DFT results

* Zr6AuSn (space group Pm-3): AM05 average DOS within approximately ±0.4 eV of the Fermi level 0.878 states/eV per atom
* cubic MgScNiCu (space group F-43m, No. 216): DFT-HSE06 average DOS within approximately ±0.4 eV of the Fermi level 0.517 states/eV per atom
* pyrite-type PdSe$_2$, zinc-on-palladium substitution (Zn$_{Pd}$), site fraction 1/8: HISS average DOS within approximately ±0.4 eV of the Fermi level 0.380 states/eV per atom
* cubic Nb$_2$Ru$_6$B (space group Fm-3m, No. 225), tungsten-on-niobium substitution (W$_{Nb}$), site fraction 1/8: DFT-r2SCAN (remark: doubtful: the average over energy may be far from the value at the Fermi level itself, and can even change the other way) average DOS within approximately ±0.4 eV of the Fermi level 0.627 states/eV per atom